formula; symmetry; system; experiment; functional; calculated lowest direct bandgap [eV]
orthorhombic strontium pyrotantalate; Cmcm; +1.12% shear, axes [100] and [001]; unstrained Sr2Ta2O7 (Cmcm): band gap 4.5 eV; GW (G₀W₀@PBEsol); 4.673
K2CaMgAs2; P-4m2; -; -; N12; 1.183
rutile tin dioxide; P42/mnm; (100) biaxial strain, ε = +1.5%; unstrained SnO2 (P42/mnm): band gap 3.6 eV (0 K); hybrid DFT (HSE06); 2.619
LaZnPO; R-3m; -; LaZnPO (P4/nmm): band gap 1.5 eV (approximate); hybrid DFT (HSE06); 1.982